Calculated properties

Compound  Space group  System  Functional  Electron work function [eV]
Pt5Ti3(110) surface  #123  4.7 Å thick  r²SCAN  4.5